Calculated properties

Compound; Symmetry; Case; Theory; Remark; Result
U2V2O11(10-2) surface; P21/c; -; HSE06, as a correction to r2SCAN; about 1.0 eV more on a face of like energy; "EA (HSE06) 4.22 eV; IP (HSE06) 8.61 eV"
CaMgSi2O6 diopside(110) surface; -; -; HSE06, as a correction to r2SCAN; -; "EA (HSE06) 1.54 eV; HSE06 E_vac − E_VBM at the most stable surface 8.50 eV"
InVO4-I(110) surface; -; -; HSE06, as a correction to r2SCAN; -; "EA (HSE06) 3.17 eV; IP (HSE06) 7.85 eV"
MgNi4O8(0001) surface; R-3m; -; HSE06, as a correction to r2SCAN+U; -; "EA (HSE06) 3.36 eV; IP (HSE06) 5.30 eV"
RbCdBr3(011) surface; Pnma; -; HSE06, as a correction to r2SCAN; about 0.3 eV less on a face of like energy; "EA (HSE06) 3.36 eV; HSE06 E_vac − E_VBM at the most stable surface 7.43 eV"
Hf3GeO8; I-42m; (001) surface; HSE06, as a correction to r2SCAN; -; "EA (HSE06) 2.46 eV; IP (HSE06) 8.83 eV"
ThTi2O6; C2/c; (110) surface; HSE06, as a correction to r2SCAN; about 1.1 eV less on a face of like energy; "EA (HSE06) 3.71 eV; HSE06 E_vac − E_VBM at the most stable surface 8.68 eV"
Dy2OS2; Pnma; (100) surface; HSE06, as a correction to r2SCAN; 4f levels left out; "EA (HSE06) 2.70 eV; HSE06 E_vac − E_VBM at the most stable surface 5.84 eV"
Hf3SiO8(001) surface; I-42m; -; HSE06, as a correction to r2SCAN; about 0.4 eV less on a face of like energy; "EA (HSE06) 2.51 eV; IP (HSE06) 8.82 eV"
CsCuO(110) surface; Cmcm; -; HSE06, as a correction to r2SCAN; -; "EA (HSE06) 0.06 eV; HSE06 E_vac − E_VBM at the most stable surface 2.31 eV"
CaAl2O4(010) surface; P21/m; -; HSE06, as a correction to r2SCAN; -; "EA (HSE06) -0.56 eV; IP (HSE06) 6.32 eV"
ilmenite-type MgGeO3(0001) surface; R-3; -; HSE06, as a correction to r2SCAN; -; "EA (HSE06) 0.65 eV; HSE06 E_vac − E_VBM at the most stable surface 6.66 eV"
weberite-type Ho3TaO7(011) surface; -; -; HSE06, as a correction to r2SCAN; 4f levels left out; "EA (HSE06) 2.18 eV; IP (HSE06) 7.29 eV"
Sm3GaO6; Cmc21; (110) surface; HSE06, as a correction to r2SCAN; 4f levels left out; "EA (HSE06) 0.69 eV; HSE06 E_vac − E_VBM at the most stable surface 6.03 eV"
CdZnSi2As4; I-4; (110) surface; HSE06, as a correction to r2SCAN; -; "EA (HSE06) 3.71 eV; HSE06 E_vac − E_VBM at the most stable surface 5.41 eV"
Mg3NiO4(100) surface; Pm-3m; -; HSE06, as a correction to r2SCAN+U; from the mean of two faces 0.4 eV apart; "EA (HSE06) 0.73 eV; IP (HSE06) 5.81 eV"
Pb2OF2(110) surface; P42/nmc; -; HSE06, as a correction to r2SCAN; -; "EA (HSE06) 2.87 eV; HSE06 E_vac − E_VBM at the most stable surface 6.85 eV"
Y3GaO6(110) surface; Cmc21; -; HSE06, as a correction to r2SCAN; -; "EA (HSE06) 0.80 eV; HSE06 E_vac − E_VBM at the most stable surface 6.29 eV"
wolframite-type ScNbO4(010) surface; -; -; HSE06, as a correction to r2SCAN; -; "EA (HSE06) 2.83 eV; IP (HSE06) 8.03 eV"
SrNi2(AsO4)2(0001) surface; R-3; -; HSE06, as a correction to r2SCAN+U; -; "EA (HSE06) 1.73 eV; IP (HSE06) 6.55 eV"
cubic double perovskite Pb2LuTaO6(110) surface; -; -; HSE06, as a correction to r2SCAN; "about 0.7 eV less on a face of like energy; the crystal distorts in a learned potential"; "EA (HSE06) 2.90 eV; HSE06 E_vac − E_VBM at the most stable surface 6.38 eV"
CaZrV2O8(100) surface; I-4m2; -; HSE06, as a correction to r2SCAN; -; "EA (HSE06) 4.66 eV; IP (HSE06) 8.64 eV"
orthorhombic LaScO3(100) surface; Pnma; -; HSE06, as a correction to r2SCAN; -; "EA (HSE06) 1.01 eV; IP (HSE06) 6.89 eV"
β-Bi2Ti4O11(110) surface; -; -; HSE06, as a correction to r2SCAN; -; "EA (HSE06) 3.27 eV; IP (HSE06) 6.84 eV"